Q: What does PBE give for trigonal SnGeSi$_4$ in P3m1, #156 (+0.75% strain applied along the [1$\bar{1}$00] axis)?
A: The softest optical mode frequency at q = 0 (negative if unstable) is 59.21 cm⁻¹.

Q: What does mBJ give for BaSrZr2O6 in Cmcm?
A: The computed band gap is 4.36 eV.

Task: estimate the PBE result for Mg5Zn2O7 in I4/mmm (+2.4% uniaxial strain along [001]).
Answer: avg. transverse strain ε$_T$ -0.661 %

Task: estimate the PET-MAD-S 1.6 (machine-learned potential) result for CN2Ta2W in Pm, #6.
Answer: softest optical mode frequency at q = 0 (negative if unstable) 143.6 cm⁻¹

Task: estimate the GW (G0W0 from PBE) result for wurtzite aluminium nitride (under biaxial strain of +1.5% in the (0001) plane).
Answer: computed smallest valence-to-conduction band gap at the same k-point 5.684 eV
When unstrained AlN (wurtzite, P63mc) is measured, the band gap is 6.1 eV (0 K).

Q: What does r²SCAN give for rhombohedral SnSiGe$_2$ in R3m, #160 (+2.4% strain applied along the [0001] axis)?
A: The density of electronic states g(E) within roughly 0.2 eV on either side of the Fermi level is 0.042 states/eV per atom.

Task: estimate the PET-OMat-S (machine-learned potential) result for hexagonal Ti$_2$AlN in P6$_3$/mmc, #194.
Answer: atomic volume 13.3 Å³/atom

Q: What does PET-OMAD-S (machine-learned potential) give for LiNbO3-type lithium metatantalate (under biaxial strain of -2.4% in the (11$\bar{2}$0) plane)?
A: The strain energy per atom is 11.55 meV atom⁻¹ and the mean in-plane stress σ$_∥$ (positive = tensile) is -7.543 GPa.

Task: estimate the PET-OMat-S (machine-learned potential) result for rhombohedral SrLi$_2$Ga in R$\bar{3}$m, #166.
Answer: atomic volume 24.6 Å³/atom

Task: estimate the MACE-MPA-0 (machine-learned potential) result for trigonal Ag$_2$BiGaO$_4$ in P$\bar{3}$m1, #164.
Answer: C$_{44}$ 15.00 GPa, Voigt-Reuss-Hill Poisson ratio ν$_{VRH}$ 0.391, polycrystalline longitudinal sound velocity 4.113 km s⁻¹, isotropic aggregate V$_S$ 1.738 km s⁻¹ and elastic Debye temperature θ$_D$ 234.7 K

Task: estimate the PBEsol result for C40 tantalum digermanide (under biaxial strain of +2.25% in the (0001) plane).
Answer: density of electronic states g(E) within roughly 0.2 eV on either side of the Fermi level 0.368 states/eV per atom, strain energy per atom 16.88 meV atom⁻¹ and mean in-plane stress σ$_∥$ (positive = tensile) 7.304 GPa

Q: What does PBE+U give for rhombohedral Pb$_3$VO$_4$F$_3$ in R3, #146?
A: The magnetic moment per atom is 0.00 μB/atom.